Simulation summary

transition-state theory on ωB97M-V//r2SCAN+rVV10 predicts that the reaction OH* + BuSH → SBu* + H2O (BuSH = butanethiol) on amorphous TiO2 with 4.1 OH per nm² (1.46 nm² cell, gas at 10 Pa) (remark: not checked against measurements; one patch of a glass that a learned potential made) has an Arrhenius activation energy for product desorption into the gas phase at 250 °C of 0.62 eV and a 250 °C desorption rate constant of the gaseous product, as log10(k/s⁻¹) of 10.8.
transition-state theory on rev-vdW-DF2//r2SCAN+rVV10 predicts that the reaction Ru(PhEt)(Et-chd·H)* + H2 → RuH(PhEt)* + Et-chd·H2 on O-Ru(PhEt)(Et-chd·H)* on a-SiO2 (4.1 OH per nm²), formed by reaction of Ru(PhEt)(Et-chd) with O-H* (in-plane cell area 1.45 nm², pressure of the gas 10 Pa) (remark: not checked against measurements; one patch of a glass that a learned potential made; the precursor's own reaction is doubtful; the slab has a lower form) has an Arrhenius activation energy for product desorption into the gas phase at 250 °C of 0.59 eV and a 250 °C desorption rate constant of the gaseous product, as log10(k/s⁻¹) of 11.8.
transition-state theory on optB88-vdW//r2SCAN+rVV10 gives the reaction C2H5S* + H2 → EtSH + H* at a full inhibitor layer of ethanethiol (bound by EtSH + OH* → C2H5S* + H2O; 4.5 per nm²) on amorphous Al2O3 surface bearing 7.2 OH groups per nm² (in-plane cell area 1.11 nm², pressure of the gas 10 Pa) (remark: r2SCAN+rVV10 missed its lab check on layers' densities and losses; one patch of a glass that a learned potential made; the slab has a lower form) an Arrhenius activation energy for product desorption into the gas phase at 250 °C of 0.72 eV and a 250 °C desorption rate constant of the gaseous product, as log10(k/s⁻¹) of 9.7.
transition-state theory on HSE06-D3(BJ)//r2SCAN+rVV10 gives the reaction O-H* + Hf(MeCp)2Me(OMe) → O-Hf(MeCp)2Me* + MeOH (Hf(MeCp)2Me(OMe) = methoxo(methyl)bis(methylcyclopentadienyl)hafnium) at a full inhibitor layer of bis(dimethylamino)dimethylsilane (bound by SiMe2(NMe2)2 + H* → SiC4H12N* + C2H7N; 1.7 per nm²) on amorphous HfO2 surface bearing 6.7 OH groups per nm² (in-plane cell area 1.19 nm², pressure of the gas 10 Pa) (remark: not checked against measurements; a product has no bond to the surface, and might desorb; a surface atom is drawn up, over an unknown barrier; one patch of a glass that a learned potential made; with estimated vibrations) an Arrhenius activation energy for product desorption into the gas phase at 250 °C of 0.87 eV and a 250 °C desorption rate constant of the gaseous product, as log10(k/s⁻¹) of 7.3.
transition-state theory on ωB97M-V//r2SCAN+rVV10 gives the reaction Ru(chd)(CO)3 → Ru(chd)(CO)2* + CO (Ru(chd)(CO)3 = tricarbonyl(1,3-cyclohexadiene)ruthenium) at a full inhibitor layer of acetic acid (bound by AcOH + NH2* → C2H3O2* + NH3; 4.3 per nm²), less one molecule per cell, on amorphous Si3N4 with 4.3 NH2 and 4.3 NH per 100 Å² of surface (in-plane cell area 1.16 nm², pressure of the gas 10 Pa) (remark: not checked against measurements; its edge-sharing tetrahedra may be unusually reactive; one patch of a glass that a learned potential made; the slab has a lower form; with estimated vibrations) an Arrhenius activation energy for product desorption into the gas phase at 250 °C of 0.24 eV and a 250 °C desorption rate constant of the gaseous product, as log10(k/s⁻¹) of 11.7.
transition-state theory on optB88-vdW//r2SCAN+rVV10 predicts that the reaction O-H* + Ru(EtCp)2 → O-Ru(EtCp)* + EtCpH (Ru(EtCp)2 = bis(ethylcyclopentadienyl)ruthenium) on amorphous Ta2O5 with 4.7 OH per nm² (1.27 nm² cell, gas at 10 Pa) (remark: not checked against measurements; one patch of a glass that a learned potential made; the slab has a lower form) has an Arrhenius activation energy for product desorption into the gas phase at 250 °C of 0.89 eV and a 250 °C desorption rate constant of the gaseous product, as log10(k/s⁻¹) of 11.1.